First-principles data

La- and H-doped o-Hf$_{0.5}$Zr$_{0.5}$O$_2$ (Pca2₁), La on 6.25% of cation sites and H on 3.12% of anion sites, stress-free, one quasi-random Hf15Zr15La2O62H2 cell, single domain, axis 1 the long one and 3 along the polarization as counted from fluorite by HSE06 hybrid DFT (remark: not checked against measurements) => stiffness matrix element C11 333 GPa, stiffness matrix element C22 384 GPa, stiffness matrix element C33 378 GPa, stiffness matrix element C23 128 GPa, stiffness matrix element C13 97 GPa, stiffness matrix element C12 130 GPa
wurtzite Zn$_{0.67}$Mg$_{0.33}$O with gallium substituted on 8.33% of cation sites and a compensating cation-vacancy concentration of 4.17% of cation sites, stress-free, one quasi-random Zn26Mg16Ga4O48 cell, single domain by DFT-LDA (remark: not checked against measurements) => stiffness matrix element C11 199 GPa, stiffness matrix element C12 117 GPa, stiffness matrix element C13 104 GPa, stiffness matrix element C33 150 GPa, stiffness matrix element C44 40 GPa